DFT results

compound	space group	method	theoretical band gap Eg [eV]
trigonal Ac2IF5	P-3m1	GW (G₀W₀@r2SCAN)	6.78
VFeP2	P63/mmc	r2SCAN	0.00
monoclinic Sc2Ir3Si5	C2/c	r2SCAN	0.00
orthorhombic Ni3Ga2Al	Cmcm	r2SCAN	0.00
cubic Ca26MgO27	Fm-3m	DD-RSH-CAM	7.15
LiCaHf2Sn2	P-4m2	PBE	0.00
AcRh6GaGe3	Amm2	r2SCAN	0.00
orthorhombic ThRuB2	Pnma	PBE	0.00
KAlSe2	I-42d	DD-RSH-CAM with spin-orbit coupling	4.57
tetragonal Zn4SiTe6	P-42_1m	HSE06	1.98
tetragonal Ba3GeO5	P4/ncc	HSE06	4.68
orthorhombic Ba5W2O11	Immm	HSE06	4.03
rhombohedral calcium tellurite	R-3	HSE06+D3	4.65
LuB	Cmcm	PBE	0.00
orthorhombic Ca3AsN	-	r2SCAN+rVV10	1.21
monoclinic TaS2Cl2	C2/m	r2SCAN+rVV10	1.40